Calculated properties

formula; theory; remark; defect segregation energy, E_seg, from the NiSi bulk to the boundary (negative for attraction) [eV]
diffusion of the Ni vacancy along the (011) twin boundary in MnP-type NiSi; DFT-PBEsol; not checked against measurements; -0.25